{"formula": "VZn3", "sg": "Pm-3m, cubic", "xc": "GGA-PBEsol", "near-Fermi-level density of states (DOS, window half-width ≈ 0.2 eV) [states/eV per atom]": 0.500, "mean Fermi velocity ⟨vF⟩ [10⁵ m/s]": 3.601}
{"formula": "ReMo3Se8", "sg": "Imm2, orthorhombic", "xc": "rev-vdW-DF2", "heat of formation [eV atom⁻¹]": -0.50}